Computed values

- C₄Ti₂VZr (space group Cmmm, no. 65): r²SCAN G-modulus 194 GPa, Young's modulus 468 GPa